Pb₃Cd₃Sb₂WO₁₄ (P321); DFT-PBE; CBM effective mass 1.36 m_0
Sr₂HfPbO₆ (Fm-3m); DFT (r2SCAN) (remark: doubtful); CBM effective mass 0.35 m_0
Ti₃SiC₄ (P-43m), fixed Sn₃SiC₄ cell; DFT (r2SCAN); CBM effective mass 0.63 m_0
anti-K2NiF4-type Ca₄P₂O, +2.25% (110) biaxial strain; WC; CBM effective mass 0.27 m_0